When Ti6ZnBi (P-6m2) is calculated with r2SCAN meta-GGA (remark: doubtful: the average over energy may be far from the value at the Fermi level itself, and can even change the other way), the density of electronic states g(E) within roughly 0.4 eV on either side of the Fermi level is 1.094 states/eV per atom.
We ran DFT (PBEsol) on TiWPt2Si4 (P2/m) and found that its density of electronic states g(E) within roughly 0.4 eV on either side of the Fermi level is 0.406 states/eV per atom.
We ran DFT (PBEsol) on BaPdCu5P2 (P4/mmm) and found that its density of electronic states g(E) within roughly 0.4 eV on either side of the Fermi level is 0.383 states/eV per atom.
We ran HSE12s on V<sub>2</sub>Ru<sub>3</sub>Ir<sub>3</sub> (Pm) and found that its density of electronic states g(E) within roughly 0.4 eV on either side of the Fermi level is 0.724 states/eV per atom.